Computed values

According to derived from HSE06, and from the study of doping limits (r2SCAN, against HSE06's band edges), GaAlP2 (gallium aluminum phosphide) [P-4m2, No. 115] has a span between the two doping limits of 3.05 eV.
At the derived from HSE06, and from the study of doping limits (r2SCAN+rVV10, against HSE06's band edges) level, InAl3As4 [P-43m] shows a span between the two doping limits of 2.51 eV.
According to derived from HSE06, and from the study of doping limits (r2SCAN, against HSE06's band edges), K2CuTaS4 [Fddd] has a span between the two doping limits of 2.57 eV.
At the derived from HSE06, and from the study of doping limits (r2SCAN, against HSE06's band edges) level, Ba5OS4 [I4, No. 79] shows a span between the two doping limits of 2.94 eV.